First-principles data

DFT-PBEsol predicts that Zn3Cd2S2Se3 in Imm2, No. 44 (+1.5% biaxial (001) strain at constant perpendicular cell length) has a computed VBM–CBM gap of 0.9 eV.

DFT-r2SCAN gives Cs5AgO2Te in P4/mmm a formation energy per atom of -1.1 eV atom⁻¹.